LAK on r2SCAN geometries run on amorphous ternary oxide containing indium and zinc in a mole ratio of 1 to 2, O atom (bonded to 4 Zn; 3.31 Å from the defect) at interstitial H (charge -1; as H on metal; nearest metals Zn at 1.7 Å, Zn at 1.7 Å, Zn at 2.6 Å, Zn at 2.7 Å and Zn at 2.9 Å) (remark: such values missed their lab check; a learned potential made the glass; usually not the lowest form at this charge; includes a lasting rearrangement of the glass; the sign means little, as η is near 1) finished: quadrupole coupling C_Q of ¹⁷O = 2.15 MHz
LAK with a full core hole on r2SCAN geometries run on amorphous In-Ga-Zn oxide (In:Ga:Zn = 10:1:1), O atom (neighbours In at 2.05 Å (which has 4 O), Zn at 2.08 Å (5 O), In at 2.20 Å (6 O), In at 2.26 Å (6 O); 1.77 Å from the defect) at an O vacancy (charge +2; the missing O was bonded to 4 In; nearest metals In at 2.0 Å, In at 2.2 Å, In at 2.3 Å, In at 2.3 Å and Ga at 3.4 Å), 1 eV broadening, energy scale calibrated to ZnO's measured peak (remark: not checked against measurements; a learned potential made the glass) finished: peak cross-section of the O K-edge absorption (1st of 3 peaks) = 0.88 Mb, peak cross-section of the O K-edge absorption (2nd of 3 peaks) = 0.85 Mb, peak cross-section of the O K-edge absorption (3rd of 3 peaks) = 0.36 Mb
r2SCAN on HSE06 geometries run on GaN (gallium nitride), Cd_{Ga}–Ga_{i} center, charge +1, spin 1/2, about Cs symmetry, nucleus: Cd with 3 N at 2.05 to 2.21 Å and 1 Ga at 2.43 Å, part of the defect, 2.43 Å from the atom with the most spin (remark: this charge is never the stable one; the isotropic part lacks core polarization) finished: isotropic ¹¹¹Cd hyperfine coupling a = 20.5 MHz, axial ¹¹¹Cd hyperfine coupling b (A∥ = a + 2b) = -11.8 MHz
RPBE//rev-vdW-DF2 run on Ni(acac)2 adsorbed on Al/Ni-terminated NiAl(110) precovered with 1.2 acac per nm², 1.64 nm² cell, acac: acetylacetonate (remark: the same calculation in rev-vdW-DF2 missed its lab check on clean surfaces) finished: adsorption energy (negative if bound) = 1.28 eV, change in adsorption energy from the clean surface (positive if weaker) = 1.21 eV
DD-PBE0 on HSE06 geometries run on rutile tin dioxide (P42/mnm), Zn_{Sn}–Zn_{Sn} center, charge -3, spin 1/2, about Cs symmetry, nucleus: Sn with 6 O at 2.05 to 2.07 Å, 4.81 Å from the atom with the most spin, mean of 2 alike (remark: the isotropic part lacks core polarization) finished: isotropic ¹¹⁹Sn hyperfine coupling a = 7.95 MHz, axial ¹¹⁹Sn hyperfine coupling b (A∥ = a + 2b) = -0.78 MHz
HSE06-D3(BJ)//r2SCAN+rVV10 run on clean GaN(000-1)-(2×2) with Ga adatoms, neutral P atom on N's site, 1.05 nm² simulation cell (remark: r2SCAN+rVV10 missed its lab check) finished: segregation energy from the fifth atomic layer to the top atomic layer (a site that bears an adatom) (negative if favourable) = -1.77 eV, segregation energy from the fifth atomic layer to the top atomic layer (a threefold site) (negative if favourable) = -1.50 eV, segregation energy from the fifth atomic layer to the third atomic layer (negative if favourable) = -1.35 eV
HSE06 run on 4H-silicon carbide, C_{Si}–C_{i} center, lowest formation energy configuration for each q (remark: not checked against measurements) finished: transition level above the valence band top at a hydrostatic volume change of -1.5% (+2/+1) = 1.110 eV, transition level above the valence band top at a hydrostatic volume change of +1.5% (+2/+1) = 1.102 eV, transition level above the valence band top at -2% biaxial strain in the (001) plane (+2/+1) = 1.020 eV, transition level above the valence band top at +2% biaxial strain in the (001) plane (+2/+1) = 1.041 eV, transition level above the valence band top at -1% strain under uniaxial stress along [100] in the most favourable orientation (+2/+1) = 1.048 eV, transition level above the valence band top at +1% strain under uniaxial stress along [100] in the most favourable orientation (+2/+1) = 1.080 eV
r²SCAN run on amorphous In-Ga oxide (In:Ga = 1:1), In atom (bonded to 5 O; 3.62 Å from the defect) at interstitial H (charge +1; as a hydroxyl; nearest metals Ga at 2.4 Å, Ga at 2.5 Å, Ga at 2.5 Å, Ga at 2.6 Å and In at 3.2 Å) (remark: not checked against measurements; a learned potential made the glass; without the cell's charged background, about 0.2 eV higher per unit of positive charge; with the core hole its sign may differ) finished: initial-state In 1s binding-energy shift (relative to its element's mean in the defect-free film) = -0.21 eV, initial-state In 1s binding-energy shift (relative to the same atom without the defect) = -0.04 eV